Simulation summary

[r2SCAN] Sc4Ti3ReN8 [R-3m]: volume per atom = 10.3 A^3/atom